DFT results

We ran BEEF-vdW on Cs2MnF5 (P4/mmm) (remark: not the ground state) and found that its magnetic moment is 0.50 μB/atom.
When Ti2Si5C7 (R3m) (-1.5% biaxial strain in the (0001) plane) is calculated with DFT-PBEsol, the hole eff. mass (directional harmonic avg.) is 0.865 m_0, the strain energy E_s is 7.660 meV per atom and the average in-plane stress (tensile positive) is -7.502 GPa.